According to r²SCAN, hexagonal La₃CuIn₃Ge₂ in P6̄2m has a number of 5s electrons per indium atom in filled states of 1.1, an In 5s-band center vs. E_F (occupied states) of -5.57 eV, a number of 5p electrons per indium atom in filled states of 2.0, an In 5p-band center vs. E_F (occupied states) of -2.73 eV, a number of 4s electrons per germanium atom in filled states of 1.4 and a Ge 4s-band center vs. E_F (occupied states) of -8.29 eV.